[DFT (r2SCAN)] Y8SiAs4S3 (R-3m), neutral As-on-S antisite, 32-atom cell: density of states within about 0.4 eV of the Fermi level = 0.193 states/eV per atom
[hybrid DFT (HSE06)] As1 Pd5 V1 (P4/mmm), tin replacing arsenic, site fraction 1/4: density of states within about 0.4 eV of the Fermi level = 0.223 states/eV per atom, spin polarisation near the Fermi level = 31.45 %, net spin moment of the cell = 8.056 μB, largest spin moment on one atom = 1.996 μB